junction between Zn₀.₉₃₇₅Cd₀.₀₆₂₅O and Zn₀.₆₂₅Mg₀.₃₇₅O, (10−10) orientation, at the in-plane lattice constant of GaN by HSE06 with spin–orbit coupling → conduction band lineup (Zn0.625Mg0.375O measured from Zn0.9375Cd0.0625O) 0.628 eV, theoretical band gap E_g of Zn0.9375Cd0.0625O 2.294 eV, theoretical band gap E_g of Zn0.625Mg0.375O 3.327 eV
junction between LaScO₃ and SrSnO₃, (001) orientation, at the in-plane lattice constant of KTaO₃ by a dielectric-dependent hybrid with spin–orbit coupling (remark: this method failed a lab check: barrier for electrons) → conduction band lineup (SrSnO₃ measured from LaScO₃) -2.386 eV
junction between β-AlGaO₃ and β-AlGa₀.₇₅In₀.₂₅O₃, (001) orientation, at the in-plane lattice constant of β-AlGaO₃ by a dielectric-dependent hybrid with spin–orbit coupling → conduction band lineup (β-AlGa0.75In0.25O3 measured from β-AlGaO3) -0.490 eV, theoretical band gap E_g of β-AlGaO₃ 6.349 eV, theoretical band gap E_g of β-AlGa0.75In0.25O3 5.842 eV
junction between Ge₀.₃₇₅Si₀.₆₂₅ and Ge, (001) orientation, at the in-plane lattice constant of Si₀.₂₅Ge₀.₇₅ by HSE06 with spin–orbit coupling → conduction band lineup (Ge measured from Ge0.375Si0.625) 0.415 eV, valence band lineup (Ge0.375Si0.625 measured from Ge) -0.477 eV, theoretical band gap E_g of Ge0.375Si0.625 0.765 eV, theoretical band gap E_g of Ge 0.704 eV
AlAs0.75P0.25/Al0.1875Ga0.8125As0.6875P0.3125 on GaAs(001) by HSE06 with spin–orbit coupling → conduction band lineup (Al₀.₁₈₇₅Ga₀.₈₁₂₅As₀.₆₈₇₅P₀.₃₁₂₅ measured from AlAs₀.₇₅P₀.₂₅) 0.309 eV, valence band lineup (AlAs₀.₇₅P₀.₂₅ measured from Al₀.₁₈₇₅Ga₀.₈₁₂₅As₀.₆₈₇₅P₀.₃₁₂₅) -0.474 eV, theoretical band gap E_g of AlAs₀.₇₅P₀.₂₅ 1.941 eV, theoretical band gap E_g of Al₀.₁₈₇₅Ga₀.₈₁₂₅As₀.₆₈₇₅P₀.₃₁₂₅ 1.776 eV
In0.375Ga0.625As0.375P0.625/Al0.9375Ga0.0625As on GaAs(001) by HSE06 with spin–orbit coupling → conduction band lineup (Al₀.₉₃₇₅Ga₀.₀₆₂₅As measured from In₀.₃₇₅Ga₀.₆₂₅As₀.₃₇₅P₀.₆₂₅) 0.126 eV, valence band lineup (In₀.₃₇₅Ga₀.₆₂₅As₀.₃₇₅P₀.₆₂₅ measured from Al₀.₉₃₇₅Ga₀.₀₆₂₅As) 0.282 eV, theoretical band gap E_g of In₀.₃₇₅Ga₀.₆₂₅As₀.₃₇₅P₀.₆₂₅ 1.560 eV, theoretical band gap E_g of Al₀.₉₃₇₅Ga₀.₀₆₂₅As 1.968 eV
Al0.1875Ga0.8125P/In0.25Al0.0625Ga0.6875P on GaP(001) by HSE06 with spin–orbit coupling → conduction band lineup (In₀.₂₅Al₀.₀₆₂₅Ga₀.₆₈₇₅P measured from Al₀.₁₈₇₅Ga₀.₈₁₂₅P) -0.024 eV, valence band lineup (Al₀.₁₈₇₅Ga₀.₈₁₂₅P measured from In₀.₂₅Al₀.₀₆₂₅Ga₀.₆₈₇₅P) -0.196 eV, theoretical band gap E_g of Al₀.₁₈₇₅Ga₀.₈₁₂₅P 2.233 eV, theoretical band gap E_g of In₀.₂₅Al₀.₀₆₂₅Ga₀.₆₈₇₅P 2.013 eV
Hg0.25Mg0.75Te/CdTe on CdTe(001) by HSE06 with spin–orbit coupling → conduction band lineup (CdTe measured from Hg₀.₂₅Mg₀.₇₅Te) -0.215 eV, valence band lineup (Hg₀.₂₅Mg₀.₇₅Te measured from CdTe) -0.317 eV, theoretical band gap E_g of Hg₀.₂₅Mg₀.₇₅Te 1.799 eV, theoretical band gap E_g of CdTe 1.266 eV
Cd0.0625Mg0.9375S/AlP0.75Sb0.25 on Ge(110) by HSE06 with spin–orbit coupling (remark: this method failed a lab check: barrier for electrons) → conduction band lineup (AlP₀.₇₅Sb₀.₂₅ measured from Cd₀.₀₆₂₅Mg₀.₉₃₇₅S) -0.305 eV
junction between GaSb₀.₁₂₅P₀.₈₇₅ and GaP, (001) orientation, at the in-plane lattice constant of GaP by HSE06 with spin–orbit coupling → conduction band lineup (GaP measured from GaSb0.125P0.875) 0.108 eV, valence band lineup (GaSb0.125P0.875 measured from GaP) 0.461 eV, theoretical band gap E_g of GaSb0.125P0.875 1.650 eV, theoretical band gap E_g of GaP 2.218 eV
Si0.15625Ge0.84375/Si0.59375Ge0.40625 on Ge(001) by HSE06 with spin–orbit coupling → conduction band lineup (Si₀.₅₉₃₇₅Ge₀.₄₀₆₂₅ measured from Si₀.₁₅₆₂₅Ge₀.₈₄₃₇₅) -0.461 eV, valence band lineup (Si₀.₁₅₆₂₅Ge₀.₈₄₃₇₅ measured from Si₀.₅₉₃₇₅Ge₀.₄₀₆₂₅) 0.231 eV, theoretical band gap E_g of Si₀.₁₅₆₂₅Ge₀.₈₄₃₇₅ 0.844 eV, theoretical band gap E_g of Si₀.₅₉₃₇₅Ge₀.₄₀₆₂₅ 0.614 eV
junction between InP₀.₄₃₇₅As₀.₅₆₂₅ and InP, (110) orientation, at the in-plane lattice constant of InP by HSE06 with spin–orbit coupling → conduction band lineup (InP measured from InP0.4375As0.5625) 0.208 eV, valence band lineup (InP0.4375As0.5625 measured from InP) 0.385 eV, theoretical band gap E_g of InP0.4375As0.5625 0.791 eV, theoretical band gap E_g of InP 1.384 eV